DFT results

With transition-state theory on r2SCAN+rVV10 (no better than guessing on published processes), we obtain for the initial uptake of tricarbonyl(trimethylenemethane)ruthenium after the inhibitor (dimethylamino)trimethylsilane (100 Pa; a layer with a one-molecule gap in each cell wherever it stays, which leaves SiOCH with none) on bare Ru(0001) versus methylated amorphous SiO2 (a model of SiOCH), with 2.8 Si-CH3 and 1.4 OH per nm² (precursor pressure of 10 Pa) (remark: this method missed its lab check on sticking probabilities; first steps on ideal surfaces, not a film's selectivity; one patch of a glass that a learned potential made; the slab may have a lower form; this approach missed its lab check on selectivity; uptake on Ru(0001) may be too high; uptake on SiOCH may be too low) a base-10 logarithm of the uptake rate on Ru(0001) relative to SiOCH at 150 °C of 11.0.